Simulation summary

crystal & space group & functional & work function Φ [eV] \\
\hline
TiNbMn$_4$SnSb(103) surface & P4/mmm & r²SCAN & 3.6 \\